DFT results

We ran PBEsol on the band of the O-H stretch of OH bonded to Si (one mode per cell) at the reacting site after the step O-H* + SiH3(NiPr2) → O-SiH3* + HNiPr2 on amorphous SiO2 with 4.1 OH per nm² (1.5 nm² cell) (remark: not checked against measurements; one small patch, and a learned potential made the glass; the product may have lower forms; rough, from few k-points) and found that its infrared intensity per cell, sum of the two in-plane polarizations is 850 km/mol. We ran PBEsol on the band of the torsion of CH3 bonded to Si (3 modes per cell) at the reacting site after the step O-H* + SiMe2(NMe2)2 → O-SiMe2(NMe2)* + HNMe2 on hydroxylated α-Al2O3(0001) surface with 15.3 bridging OH groups per nm² (computational cell 1.4 nm² in area) (remark: not checked against measurements; the product may have lower forms; less sure, as it couples to atoms that were held; rough, from few k-points) and found that its infrared intensity per cell, sum of the two in-plane polarizations is 13 km/mol. We ran PBEsol on the band of the bend of OH bonded to two Hf (the 3rd highest in wavenumber of 4 such; one mode per cell) at the reacting site after the step O-H* + Hf(OMe)4 → O-Hf(OMe)3* + MeOH on hydroxylated m-HfO2(-111) with 2.3 terminal and 2.3 bridging OH groups per nm² (computational cell 1.3 nm² in area) (remark: not checked against measurements; the product may have lower forms) and found that its IR intensity per cell from the dynamic dipole normal to the surface is 12 km/mol. When the band of the antisymmetric deformation of CH3 bonded to C (mixed with the scissor of CH2 bonded to C and N; antisymmetric deformation of CH3 bonded to N; 7 modes per cell) at the reacting site after the step Si-H* + Hf(NEtMe)4 → Si-Hf(NEtMe)3* + HNEtMe on Si(100)-(2×1):H with one H bonded to each Si of every dimer (computational cell 1.2 nm² in area) is calculated with rev-vdW-DF2 (remark: not checked against measurements; the product may have lower forms), the IR intensity per cell from the dynamic dipole normal to the surface is 1.4 km/mol. When the band of the antisymmetric N-H stretch of weakly hydrogen-bonded NH2 bonded to Al (6 modes per cell) on AlN(10-10), with one NH2 on each top Al and one H on each top N (0.9 nm² cell) is calculated with rev-vdW-DF2 (remark: not checked against measurements), the IR intensity per cell from the dynamic dipole normal to the surface is 1.8 km/mol. When the band of the twist of CH2 bonded to C and S (mixed with the rock of CH3 bonded to C; the lower in wavenumber of 2 such; one mode per cell) at the reacting site after the step EtSH → SEt* + H* (EtSH dissociates at a bond to H) on Co(0001) with no preadsorbed species (computational cell 0.8 nm² in area) is calculated with rev-vdW-DF2 (remark: not checked against measurements; the product may have lower forms), the IR intensity per cell from the dynamic dipole normal to the surface is 0.1 km/mol. We ran r²SCAN+rVV10 on the band of the antisymmetric N-H stretch of weakly hydrogen-bonded NH2 bonded to Si (5 modes per cell) at the reacting site before the step Mo(CO)6 → Mo(CO)5* + CO on β-Si3N4(0001) with 6.0 NH2 and 6.0 NH per nm² (1.5 nm² cell) (remark: not checked against measurements) and found that its IR intensity per cell from the dynamic dipole normal to the surface is 18 km/mol. We ran rev-vdW-DF2 on the band of the bend of GeH bonded to three Ge (4 modes per cell) at the reacting site after the step Ge-H* + MoO2Cl2 → Ge-MoO2Cl* + HCl on Ge(100)-(2×1):H with one H bonded to each Ge of every dimer (computational cell 1.3 nm² in area) (remark: not checked against measurements; the product may have lower forms) and found that its IR intensity per cell from the dynamic dipole normal to the surface is 0.9 km/mol. We ran rev-vdW-DF2 on the band of the Si-Si stretch of SiH bonded to two Cl and Si (mixed with the motion of the slab's own bonds; symmetric Si-Cl stretch of Cl bonded to Si; one mode per cell) at the reacting site after the step SiH2Cl2(g) → SiHCl2* + H* (at the two atoms of one dimer (bare Si and bare Si)) on clean Si0.75Ge0.25(001)-2×1 (computational cell 2.4 nm² in area) (remark: not checked against measurements; the product may have lower forms) and found that its IR intensity per cell from the dynamic dipole normal to the surface is 6.7 km/mol.